r2SCAN predicts that HfTi2Bi in P21/m has a calculated band gap of 0.00 eV.
PBEsol predicts that the (001) surface of PbPo in Fm-3m (9.9 Å film) has an electron affinity of 4.00 eV.